Calculated properties

Si substituting for N in Cu3N (space group Pm-3m) (11.1% Si) was studied in DFT (LDA) (remark: doubtful: the moment doesn't fit the electron count, so bands are partly filled on this k-mesh), where its net magnetic moment of the simulation cell (spin only) equals 0.583 Bohr magnetons and its highest spin moment of any atom equals 0.210 Bohr magnetons.